Calculated properties

zirconium titanium niobium nitride ZrTiNb₂N₄ in Pmm2, orthorhombic by vdW-DF3-opt1 -> density of states within about 0.2 eV of the Fermi level 0.376 states/eV per atom
LaPdGa2Si in I4mm by r2SCAN meta-GGA -> phonon-limited resistivity at 300 K 24.5 μΩ cm